| Formula | Symmetry | Functional | Density of states within about 0.4 eV of the Fermi energy [states/eV per atom] |
|---|---|---|---|
| MoSi$_{2}$C$_{3}$ | P3m1 | revPBE | 0.277 |